First-principles data

A free-standing 2D crystal of P (space group P-3m1) (1 monolayer) was studied in rev-vdW-DF2, where its EA equals 4.38 eV.
ScAlAs2S8 (space group P-4) was studied in r²SCAN+D3(BJ)-ATM (remark: doubtful), where its hole conductivity effective mass (directional harmonic mean) equals 2.147 m₀.